Crystal	System	Theory	Minimum Zn-Ni internuclear distance [Å]	Minimum Zn-Al internuclear distance [Å]	net atomic charge of the Zn solute from Bader analysis [e]	Increase in normal expansion over the pure, solute-free grain boundary [Å]
Zn substituting for Al at the Σ3 (112)[11̄0] symmetric tilt grain boundary in CsCl-type NiAl	solute coverage 4.98 atoms/nm²	DFT (r2SCAN)	2.44	2.54	-0.01	-0.03